We ran DFT (r2SCAN) on Al$_2$NiPd$_5$ (space group No. 55) and found that its Ni 3d orbital occupancy per atom is 8.7, its E$_F$-referenced center of mass of the occupied Ni 3d partial DOS is -1.89 eV, its Pd 4d orbital occupancy per atom is 9.3, its E$_F$-referenced center of mass of the occupied Pd 4d partial DOS is -3.21 eV, its Al 3p orbital occupancy per atom is 2.0 and its E$_F$-referenced center of mass of the occupied Al 3p partial DOS is -4.09 eV.